Calculated properties

According to r2SCAN+U, Mn₃Cm₂Sb₃O₁₄ [C2/m, no. 12] has a mean atomic volume of 12.4 Å³/atom.